formula	symmetry	case	functional	remark	result
VZrHfS6	-	chromium replacing vanadium in a sheet, site fraction 1/4	r2SCAN meta-GGA	doubtful: the moment doesn't fit the electron count, so bands are partly filled on this k-mesh	net spin moment of the cell 5.153 μB; largest spin moment on one atom 2.817 μB
Mo2C	P-31m	-	r2SCAN meta-GGA	-	volume 12 Å³ per atom
Al3ZnAg4Sr2	P-4m2	neutral strontium-site vacancy, 40 atoms/cell	DFT-LDA	-	density of states within about 0.4 eV of the Fermi level 0.541 states/eV per atom
TiZr2Se3Te3	Cm	bromine replacing selenium (next to 3 Zr), site fraction 1/9	rVV10	-	density of states within about 0.4 eV of the Fermi level 0.438 states/eV per atom
Zr3CN	R3m	neutral Zr vacancy (next to 3 C and 3 N), 35-atom cell	r2SCAN meta-GGA	doubtful: the average over energy may be far from the value at the Fermi level itself, and can even change the other way	density of states within about 0.4 eV of the Fermi level 0.531 states/eV per atom
FeCoPd2P2	P-4m2	Ag substituting for Pd, 1 in 8	r2SCAN+SOC	-	substitution energy 1.0 eV
Al3Ir	Pnma	(100) facet, 10.6 Å slab	r2SCAN meta-GGA	doubtful	calculated band gap 0.0 eV
SnCoK2O4	I-4	neutral tin-site vacancy, 32-atom supercell, referenced to the pure elements	r2SCAN meta-GGA	doubtful: two programs disagree under PBEsol	defect formation energy 3.9 eV